At the DFT (PBE) level, the OSZn2 (010) surface (space group Cm, No. 8) (15.6 Å film) shows an ionization potential of 6.10 eV. According to DFT (PBE), the (110) surface of rock-salt RbBr (space group Fm-3m) (12.4 Å film) has an ionization potential of 5.42 eV.